First-principles data

* hexagonal NiSb: LAK (remark: not checked against measurements) ρλ along the a axis at constant λ 10.4 ×10⁻¹⁶ Ω m², (ρ₀λ)_c, constant mean free path 10.8 ×10⁻¹⁶ Ω m², ρλ averaged over directions at constant λ 10.5 ×10⁻¹⁶ Ω m²
* Al2Ru3B2 (Cmmm), r2SCAN-relaxed structure, c < a < b: HSE06 ρλ along the a axis at constant λ 15.6 ×10⁻¹⁶ Ω m², (ρ₀λ)_b, constant mean free path 26.2 ×10⁻¹⁶ Ω m², (ρ₀λ)_c, constant mean free path 11.5 ×10⁻¹⁶ Ω m², product of bulk resistivity and electron mean free path ρ0λ (constant λ, conductivity averaged over directions) 15.8 ×10⁻¹⁶ Ω m²
* ScPd2Ga (Fm-3m), r2SCAN structure: HSE06 (remark: the lattice has imaginary phonons at 295 K in one or more functionals) ρλ at constant λ 9.42 ×10⁻¹⁶ Ω m²
* In9Ni2K (P6/mmm), r2SCAN lattice parameters and atomic positions: r2SCAN with spin–orbit coupling ρλ along the a axis at constant λ 27.9 ×10⁻¹⁶ Ω m², (ρ₀λ)_c, constant mean free path 17.3 ×10⁻¹⁶ Ω m², product of bulk resistivity and electron mean free path ρ0λ (constant λ, conductivity averaged over directions) 23.2 ×10⁻¹⁶ Ω m²
* Pb3Lu (Pm-3m), r2SCAN lattice parameters and atomic positions: r²SCAN ρλ at constant λ 9.93 ×10⁻¹⁶ Ω m²
* Ta6S (P-1), after r2SCAN structural relaxation, unit cell with a < c < b: PBEsol product of bulk resistivity and electron mean free path ρ0λ (constant λ, conductivity averaged over directions) 28.6 ×10⁻¹⁶ Ω m²
* Ir3Nb (Pm-3m), r2SCAN lattice parameters and atomic positions: LAK ρλ at constant λ 13.5 ×10⁻¹⁶ Ω m²
* NiYSi3 (Cmmm), after r2SCAN structural relaxation, unit cell with a < c < b: HSE06 ρλ along the a axis at constant λ 14.9 ×10⁻¹⁶ Ω m², (ρ₀λ)_b, constant mean free path 53.1 ×10⁻¹⁶ Ω m², (ρ₀λ)_c, constant mean free path 16.0 ×10⁻¹⁶ Ω m², product of bulk resistivity and electron mean free path ρ0λ (constant λ, conductivity averaged over directions) 20.2 ×10⁻¹⁶ Ω m²
* SnNi2P (Pnma), r2SCAN-relaxed structure, b < c < a: HSE06 ρλ along the a axis at constant λ 19.6 ×10⁻¹⁶ Ω m², (ρ₀λ)_b, constant mean free path 9.64 ×10⁻¹⁶ Ω m², (ρ₀λ)_c, constant mean free path 24.3 ×10⁻¹⁶ Ω m², product of bulk resistivity and electron mean free path ρ0λ (constant λ, conductivity averaged over directions) 15.3 ×10⁻¹⁶ Ω m²
* Ni2SrAs2 (I4/mmm), r2SCAN lattice parameters and atomic positions: PBEsol ρλ along the a axis at constant λ 9.70 ×10⁻¹⁶ Ω m², (ρ₀λ)_c, constant mean free path 20.9 ×10⁻¹⁶ Ω m², product of bulk resistivity and electron mean free path ρ0λ (constant λ, conductivity averaged over directions) 11.8 ×10⁻¹⁶ Ω m²
* Ir2BaB2 (I4/mmm), r2SCAN lattice parameters and atomic positions: r2SCAN with spin–orbit coupling ρλ along the a axis at constant λ 24.1 ×10⁻¹⁶ Ω m², (ρ₀λ)_c, constant mean free path 45.3 ×10⁻¹⁶ Ω m², product of bulk resistivity and electron mean free path ρ0λ (constant λ, conductivity averaged over directions) 28.6 ×10⁻¹⁶ Ω m²
* Pt2LuSi (Pnma), DFT structure at the r2SCAN level, a axis longest and c shortest: PBEsol ρλ along the a axis at constant λ 34.6 ×10⁻¹⁶ Ω m², (ρ₀λ)_b, constant mean free path 19.3 ×10⁻¹⁶ Ω m², (ρ₀λ)_c, constant mean free path 18.6 ×10⁻¹⁶ Ω m², product of bulk resistivity and electron mean free path ρ0λ (constant λ, conductivity averaged over directions) 22.3 ×10⁻¹⁶ Ω m²
* InZr2C MAX phase, r2SCAN lattice parameters and atomic positions: r²SCAN ρλ along the a axis at constant λ 16.1 ×10⁻¹⁶ Ω m², (ρ₀λ)_c, constant mean free path 77.1 ×10⁻¹⁶ Ω m², product of bulk resistivity and electron mean free path ρ0λ (constant λ, conductivity averaged over directions) 21.8 ×10⁻¹⁶ Ω m²
* Pt8Ti (I4/mmm): RPBE (remark: not checked against measurements) ρλ along the a axis at constant λ 8.04 ×10⁻¹⁶ Ω m², (ρ₀λ)_c, constant mean free path 7.14 ×10⁻¹⁶ Ω m², ρλ averaged over directions at constant λ 7.72 ×10⁻¹⁶ Ω m²
* B2 ZnAg: HSE06 (remark: not checked against measurements) ρλ at constant λ 8.18 ×10⁻¹⁶ Ω m²
* InPdLu (P-62m): RPBE (remark: not checked against measurements) ρλ along the a axis at constant λ 21.9 ×10⁻¹⁶ Ω m², (ρ₀λ)_c, constant mean free path 9.72 ×10⁻¹⁶ Ω m², ρλ averaged over directions at constant λ 15.4 ×10⁻¹⁶ Ω m²